At the LDA on r2SCAN+rVV10 geometries level, a free-standing (10-10) film of 8 cation layers cut from α (corundum, R-3c) Al2O3 (indexed on a 4.8 × 4.8 × 13.0 Å cell, 2×1 cell, bare, doped with 1 Y for Al per 123 Å² cell, dopants in the second cation layer) (remark: not checked against measurements) shows a solution energy (taking up bixbyite Y2O3 and giving off corundum) of -1.048 eV per Y and a change in E$_{vac}$(dopant side) − E$_{vac}$(far side) due to doping of 0.09 eV.
According to one-shot HSE06 on r2SCAN+rVV10 orbitals and geometries, an unsupported (100) nanosheet comprising 6 cationic layers of orthorhombic Pca21-HfO$_2$ (polar axis c, 1×2 cell, bare, doped with 2 Y for Hf and 1 O vacancy per 51 Å² cell, dopants in the middle layers) (remark: not checked against measurements; the doped film is only metastable) has a dissolution energy of bixbyite Y$_2$O$_3$ with displaced host cations forming monoclinic HfO$_2$ of 0.703 eV per Y.
At the r2SCAN on r2SCAN+rVV10 geometries level, an unsupported (101) nanosheet comprising 6 cationic layers of t-ZrO$_2$ (P42/nmc) (indexed on a 3.6 × 3.6 × 5.2 Å cell, 1×2 cell, bare, doped with 2 Y for Zr and 1 O vacancy per 91 Å² cell, dopants in the middle layers) (remark: not checked against measurements) shows a dissolution energy of bixbyite Y$_2$O$_3$ with displaced host cations forming monoclinic ZrO$_2$ of 0.017 eV per Y and a magnitude of the change in the vacuum-level step ΔE$_{vac}$ due to doping of 0.22 eV.